DFT results

1. theta-Al2O3 [C2/m], Si on Al's site next to Si on Al's site, in its lowest form at each charge: HSE06 hybrid DFT (remark: not checked against measurements) lowest principal value of the elastic dipole (positive if it expands the crystal) (charge -2, Fermi level at the valence band top) 11.5 eV, middle principal value of the elastic dipole (positive if it expands the crystal) (charge -2, Fermi level at the valence band top) 11.6 eV, highest principal value of the elastic dipole (positive if it expands the crystal) (charge -2, Fermi level at the valence band top) 37.9 eV
2. α-quartz SiO₂ [P3₂21], complex formed by a silicon vacancy defect and an arsenic atom occupying a silicon lattice site (VSi–AsSi), most stable geometry for each charge state: DD-r2SCAN (remark: depends on the cell's size; the supercell may bias an open shell's anisotropy; not checked against measurements) lowest principal value of the elastic dipole (positive if it expands the crystal) (charge +1, Fermi level at the valence band top) -26.6 eV, middle principal value of the elastic dipole (positive if it expands the crystal) (charge +1, Fermi level at the valence band top) 1.6 eV, highest principal value of the elastic dipole (positive if it expands the crystal) (charge +1, Fermi level at the valence band top) 13.1 eV
3. wurtzite GaN [P6₃mc], complex formed by a calcium atom occupying a gallium lattice site and an arsenic atom occupying a nitrogen lattice site (CaGa–AsN), most stable geometry for each charge state: DD-r2SCAN (remark: not checked against measurements) lowest principal value of the elastic dipole (positive if it expands the crystal) (charge 0) 21.6 eV, middle principal value of the elastic dipole (positive if it expands the crystal) (charge 0) 41.0 eV, highest principal value of the elastic dipole (positive if it expands the crystal) (charge 0) 41.0 eV
4. zinc-blende AlAs [F-43m], Be on Al's site next to Be on Al's site, in its lowest form at each charge: HSE06 hybrid DFT (remark: not checked against measurements) lowest principal value of the elastic dipole (positive if it expands the crystal) (charge -1, Fermi level at the valence band top) -12.9 eV, middle principal value of the elastic dipole (positive if it expands the crystal) (charge -1, Fermi level at the valence band top) -8.3 eV, highest principal value of the elastic dipole (positive if it expands the crystal) (charge -1, Fermi level at the valence band top) -8.1 eV
5. 4H-SiC, complex formed by a scandium atom occupying a silicon lattice site and a nitrogen atom occupying a carbon lattice site (ScSi–NC), most stable geometry for each charge state: HSE06 hybrid DFT (remark: not checked against measurements) lowest principal value of the elastic dipole (positive if it expands the crystal) (charge 0) 3.6 eV, middle principal value of the elastic dipole (positive if it expands the crystal) (charge 0) 9.5 eV, highest principal value of the elastic dipole (positive if it expands the crystal) (charge 0) 15.0 eV
6. rhombohedral LaAlO3 [R-3c], Cr on Al's site, in its lowest form at each charge: DD-r2SCAN (remark: rough, as the host's stress is far from linear; the supercell may bias an open shell's anisotropy; not checked against measurements) lowest principal value of the elastic dipole (positive if it expands the crystal) (charge +1, Fermi level at the valence band top) 1.2 eV, middle principal value of the elastic dipole (positive if it expands the crystal) (charge +1, Fermi level at the valence band top) 2.5 eV, highest principal value of the elastic dipole (positive if it expands the crystal) (charge +1, Fermi level at the valence band top) 3.7 eV
7. beta-Si₃N₄ [P6₃/m], complex formed by a magnesium atom occupying a silicon lattice site and an aluminum atom occupying a silicon lattice site (MgSi–AlSi), most stable geometry for each charge state: DD-r2SCAN (remark: the pair may not be bound; the supercell may bias an open shell's anisotropy; not checked against measurements) lowest principal value of the elastic dipole (positive if it expands the crystal) (charge -2, Fermi level at the valence band top) 18.6 eV, middle principal value of the elastic dipole (positive if it expands the crystal) (charge -2, Fermi level at the valence band top) 27.0 eV, highest principal value of the elastic dipole (positive if it expands the crystal) (charge -2, Fermi level at the valence band top) 27.7 eV
8. monoclinic ZrO₂ [P2₁/c], complex formed by a silicon atom occupying a zirconium lattice site and a calcium atom occupying a zirconium lattice site (SiZr–CaZr), most stable geometry for each charge state: HSE06 hybrid DFT (remark: not checked against measurements) lowest principal value of the elastic dipole (positive if it expands the crystal) (charge -2, Fermi level at the valence band top) -6.4 eV, middle principal value of the elastic dipole (positive if it expands the crystal) (charge -2, Fermi level at the valence band top) 9.3 eV, highest principal value of the elastic dipole (positive if it expands the crystal) (charge -2, Fermi level at the valence band top) 19.1 eV
9. wurtzite AlN [P63mc], Be on Al's site next to Ge on Al's site, in its lowest form at each charge: r2SCAN meta-GGA (remark: not checked against measurements) lowest principal value of the elastic dipole (positive if it expands the crystal) (charge +1, Fermi level at the valence band top) -6.6 eV, middle principal value of the elastic dipole (positive if it expands the crystal) (charge +1, Fermi level at the valence band top) -6.2 eV, highest principal value of the elastic dipole (positive if it expands the crystal) (charge +1, Fermi level at the valence band top) 5.8 eV
10. cubic Y₂O₃ [Ia3̄], complex formed by a nitrogen atom occupying an oxygen lattice site and a hafnium atom occupying an yttrium lattice site (NO–HfY), most stable geometry for each charge state: HSE06 hybrid DFT (remark: the supercell may bias an open shell's anisotropy; not checked against measurements) lowest principal value of the elastic dipole (positive if it expands the crystal) (charge +1, Fermi level at the valence band top) -7.1 eV, middle principal value of the elastic dipole (positive if it expands the crystal) (charge +1, Fermi level at the valence band top) -3.8 eV, highest principal value of the elastic dipole (positive if it expands the crystal) (charge +1, Fermi level at the valence band top) -2.9 eV
11. diamond cubic Si, complex formed by a chromium interstitial and a substitutional gallium dopant (Crᵢ–Ga_Si), most stable geometry for each charge state: DD-r2SCAN lowest principal value of the elastic dipole (positive if it expands the crystal) (charge 0) 6.1 eV, middle principal value of the elastic dipole (positive if it expands the crystal) (charge 0) 6.1 eV, highest principal value of the elastic dipole (positive if it expands the crystal) (charge 0) 6.7 eV
12. bixbyite In₂O₃, complex formed by a nitrogen atom occupying an oxygen lattice site and a magnesium atom occupying an indium lattice site (NO–MgIn), most stable geometry for each charge state: r2SCAN meta-GGA (remark: the pair may not be bound; the supercell may bias an open shell's anisotropy; not checked against measurements) lowest principal value of the elastic dipole (positive if it expands the crystal) (charge -1, Fermi level at the valence band top) -2.0 eV, middle principal value of the elastic dipole (positive if it expands the crystal) (charge -1, Fermi level at the valence band top) -1.8 eV, highest principal value of the elastic dipole (positive if it expands the crystal) (charge -1, Fermi level at the valence band top) -0.4 eV
13. zinc-blende GaAs [F-43m], Cu on Ga's site next to N on As's site, in its lowest form at each charge: r2SCAN meta-GGA lowest principal value of the elastic dipole (positive if it expands the crystal) (charge -2, Fermi level at the valence band top) -15.8 eV, middle principal value of the elastic dipole (positive if it expands the crystal) (charge -2, Fermi level at the valence band top) -15.8 eV, highest principal value of the elastic dipole (positive if it expands the crystal) (charge -2, Fermi level at the valence band top) -13.7 eV
14. CaF₂ [Fm3̄m], complex formed by a calcium vacancy defect and a sodium atom occupying a calcium lattice site (VCa–NaCa), in the energetically most favorable arrangement on its migration route: r2SCAN meta-GGA (remark: the pair may not be bound; not checked against measurements) lowest principal value of the elastic dipole (positive if it expands the crystal) (charge -3, Fermi level at the valence band top) 13.3 eV, middle principal value of the elastic dipole (positive if it expands the crystal) (charge -3, Fermi level at the valence band top) 13.4 eV, highest principal value of the elastic dipole (positive if it expands the crystal) (charge -3, Fermi level at the valence band top) 13.4 eV
15. monoclinic HfO₂ [P2₁/c], complex formed by a scandium atom occupying a hafnium lattice site and a magnesium atom occupying a hafnium lattice site (ScHf–MgHf), most stable geometry for each charge state: DD-r2SCAN (remark: the pair may not be bound; not checked against measurements) lowest principal value of the elastic dipole (positive if it expands the crystal) (charge -3, Fermi level at the valence band top) -2.5 eV, middle principal value of the elastic dipole (positive if it expands the crystal) (charge -3, Fermi level at the valence band top) 2.1 eV, highest principal value of the elastic dipole (positive if it expands the crystal) (charge -3, Fermi level at the valence band top) 13.8 eV
16. β-Ga₂O₃, complex formed by a zinc atom occupying a gallium lattice site and a sulfur atom occupying an oxygen lattice site (ZnGa–SO), most stable geometry for each charge state: r2SCAN meta-GGA (remark: not checked against measurements) lowest principal value of the elastic dipole (positive if it expands the crystal) (charge -1, Fermi level at the valence band top) 12.7 eV, middle principal value of the elastic dipole (positive if it expands the crystal) (charge -1, Fermi level at the valence band top) 15.7 eV, highest principal value of the elastic dipole (positive if it expands the crystal) (charge -1, Fermi level at the valence band top) 18.2 eV
17. tetragonal rutile SnO₂, complex formed by a zinc atom occupying a tin lattice site and an aluminum atom occupying a tin lattice site (ZnSn–AlSn), most stable geometry for each charge state: r2SCAN meta-GGA (remark: the supercell may bias an open shell's anisotropy; not checked against measurements) lowest principal value of the elastic dipole (positive if it expands the crystal) (charge -2, Fermi level at the valence band top) -12.5 eV, middle principal value of the elastic dipole (positive if it expands the crystal) (charge -2, Fermi level at the valence band top) -7.4 eV, highest principal value of the elastic dipole (positive if it expands the crystal) (charge -2, Fermi level at the valence band top) -4.2 eV
18. HfSiO₄ [I4₁/amd], complex formed by a nitrogen atom occupying an oxygen lattice site and an aluminum atom occupying a silicon lattice site (NO–AlSi), most stable geometry for each charge state: DD-r2SCAN (remark: the supercell may bias an open shell's anisotropy; not checked against measurements) lowest principal value of the elastic dipole (positive if it expands the crystal) (charge +3, Fermi level at the valence band top) 1.1 eV, middle principal value of the elastic dipole (positive if it expands the crystal) (charge +3, Fermi level at the valence band top) 11.2 eV, highest principal value of the elastic dipole (positive if it expands the crystal) (charge +3, Fermi level at the valence band top) 22.1 eV
19. HfZrO₄ [Pc], complex formed by an yttrium atom occupying a hafnium lattice site and a lanthanum atom occupying a hafnium lattice site (YHf–LaHf), ordered alloy, ground-state structure in each charge state: HSE06 hybrid DFT (remark: not checked against measurements) lowest principal value of the elastic dipole (positive if it expands the crystal) (charge 0) 23.2 eV, middle principal value of the elastic dipole (positive if it expands the crystal) (charge 0) 26.5 eV, highest principal value of the elastic dipole (positive if it expands the crystal) (charge 0) 31.4 eV
20. CuAu-I ordered InGaAs2 [P-4m2], Si on In's site next to Zn on Ga's site, an ordered alloy, in its lowest form at each charge: HSE06 hybrid DFT (remark: not checked against measurements) lowest principal value of the elastic dipole (positive if it expands the crystal) (charge 0) -7.4 eV, middle principal value of the elastic dipole (positive if it expands the crystal) (charge 0) -5.9 eV, highest principal value of the elastic dipole (positive if it expands the crystal) (charge 0) -5.5 eV
21. wurtzite ZnO [P6₃mc], complex formed by a sodium atom occupying a zinc lattice site and a lithium atom occupying a zinc lattice site (NaZn–LiZn), most stable geometry for each charge state: HSEsol (remark: the pair may not be bound; not checked against measurements) lowest principal value of the elastic dipole (positive if it expands the crystal) (charge -2, Fermi level at the valence band top) 1.6 eV, middle principal value of the elastic dipole (positive if it expands the crystal) (charge -2, Fermi level at the valence band top) 1.9 eV, highest principal value of the elastic dipole (positive if it expands the crystal) (charge -2, Fermi level at the valence band top) 2.0 eV
22. alpha-quartz GeO2 [P3121], interstitial Cl, in the lowest form on its migration path: r2SCAN meta-GGA (remark: not checked against measurements) lowest principal value of the elastic dipole (positive if it expands the crystal) (charge +1, Fermi level at the valence band top) 3.4 eV, middle principal value of the elastic dipole (positive if it expands the crystal) (charge +1, Fermi level at the valence band top) 3.9 eV, highest principal value of the elastic dipole (positive if it expands the crystal) (charge +1, Fermi level at the valence band top) 6.7 eV
23. Ta [Im-3m], Zr on Ta's site next to a vacancy of Ta, in the lowest form on its migration path: r2SCAN meta-GGA (remark: the same calculation in PBEsol missed its lab check) lowest principal value of the elastic dipole (positive if it expands the crystal) -9.1 eV, middle principal value of the elastic dipole (positive if it expands the crystal) -3.7 eV, highest principal value of the elastic dipole (positive if it expands the crystal) -3.7 eV
24. Cu2O [Pn-3m], Zn on Cu's site next to interstitial H, in its lowest form at each charge: r2SCAN meta-GGA (remark: the supercell may bias an open shell's anisotropy; not checked against measurements) lowest principal value of the elastic dipole (positive if it expands the crystal) (charge +1, Fermi level at the valence band top) 2.0 eV, middle principal value of the elastic dipole (positive if it expands the crystal) (charge +1, Fermi level at the valence band top) 2.8 eV, highest principal value of the elastic dipole (positive if it expands the crystal) (charge +1, Fermi level at the valence band top) 4.2 eV